First-principles data

1. α-cristobalite SiO2(101) slab bearing 4.9 single silanols (≡Si-OH) per square nanometer of surface, band of the Si-O stretch of OH bonded to Si (mixed with the bend of OH bonded to Si; motion of the slab's own bonds; the higher in wavenumber of 2 such; one mode per cell) at the reacting site before the step O-SiMe3* + SiH2(NEt2)2 → O-SiH2(NEt2)* + SiMe3(NEt2) (earlier: SiMe3(NMe2) binds at O-H and loses NMe2 as HNMe2), 1.6 nm² surface cell: rev-vdW-DF2 (remark: not checked against measurements) surface-normal component of the infrared intensity per cell 0.5 km/mol
2. fluorinated m-HfO2(001) with 7.6 bridging F/nm², B atom (bonded to 4 H and B; 2.5 Å above the adsorbate-free surface's top heavy atom) of intact adsorbed B2H6, adsorbed at an areal density of 0.95/nm²: r²SCAN on r²SCAN+rVV10 geometries (remark: one of several forms of this termination; the surface is metastable, as it has a lower form; at best metastable, as a reacted form is lower) initial-state Bader charge of B (no core hole) 1.81 e, Bader charge on B in the core-hole state, including the charge of the hole -0.10 e, ΔN_Bader of the adsorbate (core-hole state minus ground state, overestimates charge transfer) 0.15